r²SCAN gives a polar-face SiO2/4H-SiC structure with one Si atom near the interface replaced by C (interface 2, 4H-SiC (000-1) (C face)/amorphous SiO2, d = 1.3 Å into the SiO2, site bonded to 4 O atoms) (remark: one site in one model; a metastable level in HSE06; includes a wider rearrangement of the stack; involves a charge that breaks a bond of the interface's own; the same calculation in HSE06 missed its lab check) a (-1/-2) charge transition level above the VBM of 4H-SiC of 2.01 eV.
HSE06 gives a missing O atom near the interface of Al2O3 with 4H-SiC(0001) (0.8 Å deep in amorphous Al2O3 measured from interface 1, Al2O3 on the (0001) Si face of 4H-SiC) (remark: one site in one model; a metastable level; includes a wider rearrangement of the stack; this method missed its lab check) a (+1/0) charge transition level above the VBM of 4H-SiC of 1.04 eV and a (-1/-2) charge transition level above the VBM of 4H-SiC of 2.49 eV.